DFT results

Ga3P2As [I-4m2], under biaxial strain of -1% in the (001) plane; DFT-PBEsol; minimum optical phonon frequency ω_min at the Γ point (imaginary modes negative) 78.17 cm-1
PbGe3Si [Imm2], under uniaxial strain of +3% in the [010] direction; DFT (r2SCAN); minimum optical phonon frequency ω_min at the Γ point (imaginary modes negative) 33.94 cm-1
LiBa2RuO6 [Fm-3m]; MACE-MPA-0 (machine-learned potential); minimum optical phonon frequency ω_min at the Γ point (imaginary modes negative) 107.2 cm-1
Hf2Mo [Cmcm]; DFT (r2SCAN); minimum optical phonon frequency ω_min at the Γ point (imaginary modes negative) 71.15 cm-1
LaPdCuZn [R3m], under biaxial strain of -3.6% in the (11-20) plane; hybrid DFT (HSE06); minimum optical phonon frequency ω_min at the Γ point (imaginary modes negative) 80.04 cm-1
Ti2SSeTe2 [P3m1], under biaxial strain of -2.4% in the (0001) plane; r²SCAN+rVV10; minimum optical phonon frequency ω_min at the Γ point (imaginary modes negative) 23.82 cm-1
SnSe2 (stannic selenide) [I-42d], under uniaxial strain of -4.5% in the [110] direction; GAM; minimum optical phonon frequency ω_min at the Γ point (imaginary modes negative) 37.30 cm-1
MgIn2SnAs4 [I-42m], under biaxial strain of +1% in the (001) plane; CHGNet 0.3.0 (machine-learned potential); minimum optical phonon frequency ω_min at the Γ point (imaginary modes negative) 23.25 cm-1